Simulation summary

1. otherwise H-passivated Si(001)-2×1 surface, reaction SiH2Cl* + H* → SiH2* + HCl(g) (elimination from an adsorbed fragment; the group's Cl leaves with the other site's H, and its Si atom bonds to that site) at the two atoms of one dimer (Si-SiH2Cl and Si-H), 2.36 nm² slab cell: transition-state theory on HSE06-D3(BJ)//r2SCAN+rVV10 (remark: not checked against measurements) log10 k_IS→TS (k in s⁻¹, IS = start of the path) at 400 °C -6.2, log10 k_IS→TS (k in s⁻¹, IS = start of the path) at 600 °C -1.8, log10 k_IS→TS (k in s⁻¹, IS = start of the path) at 800 °C 1.0, log10 k_IS→TS (k in s⁻¹, IS = start of the path) at 1000 °C 2.9
2. Ge-terminated Si(001)-(2×1), clean apart from the reaction site, with Ge as the top atomic layer, reaction SiH2* → Si* + H2(g) (elimination from an adsorbed fragment; the group's H leaves with one of its own H atoms) bridging neighbouring atoms of two dimers in one row (Ge and Ge), 2.36 nm² slab cell: transition-state theory on RPBE//r2SCAN+rVV10 (remark: not checked against measurements; the reference surface relaxed to a lower form) base-10 logarithm of the barrier-crossing rate constant in s⁻¹ at 400 °C 0.5, base-10 logarithm of the barrier-crossing rate constant in s⁻¹ at 600 °C 3.5, base-10 logarithm of the barrier-crossing rate constant in s⁻¹ at 800 °C 5.5, base-10 logarithm of the barrier-crossing rate constant in s⁻¹ at 1000 °C 6.8
3. bare Si(001)-(2×1) surface, biaxial strain +3.0%, reaction N (adatom) + Si (top layer) → N (top layer) + Si (adatom) (an adatom's exchange into the top layer), 2.51 nm² slab cell: transition-state theory on RPBE//r2SCAN+rVV10 (remark: not checked against measurements; a bare dimer is flat rather than buckled in some state; its electronic state is in doubt; on this stretched face a flat dimer may be lower) base-10 logarithm of the barrier-crossing rate constant in s⁻¹ at 400 °C 4.9, base-10 logarithm of the barrier-crossing rate constant in s⁻¹ at 600 °C 6.7, base-10 logarithm of the barrier-crossing rate constant in s⁻¹ at 800 °C 7.9, base-10 logarithm of the barrier-crossing rate constant in s⁻¹ at 1000 °C 8.7
4. Si(001)-2x1:H containing one P atom in the subsurface position right below the reaction site, reaction H* + H* → H2(g) (recombinative desorption) at the two atoms of one dimer (Si-H and Si-H), 2.36 nm² slab cell: transition-state theory on rev-vdW-DF2//r2SCAN+rVV10 (remark: r2SCAN+rVV10 missed its lab check on barriers) base-10 logarithm of the barrier-crossing rate constant in s⁻¹ at 400 °C -0.9, base-10 logarithm of the barrier-crossing rate constant in s⁻¹ at 600 °C 2.5, base-10 logarithm of the barrier-crossing rate constant in s⁻¹ at 800 °C 4.7, base-10 logarithm of the barrier-crossing rate constant in s⁻¹ at 1000 °C 6.2